{"formula": "bare, unpassivated (101) surface of the anatase polymorph of TiO₂", "case": "Cl atom (in Cl2Hf; bonded to Hf) of the adsorbed product of the step HfCl3* → HfCl2* + Cl* (earlier: HfCl4 dissociates at its bond to Cl), adsorbate coverage of 0.86 per nm²", "xc": "HSE06 ΔSCF on r2SCAN+rVV10 geometries", "remark": "not checked against measurements; the product may have lower forms", "core-level Cl 2p3/2 binding-energy shift (relative to Cl bonded to Hf in gaseous HfCl4) [eV]": -2.19}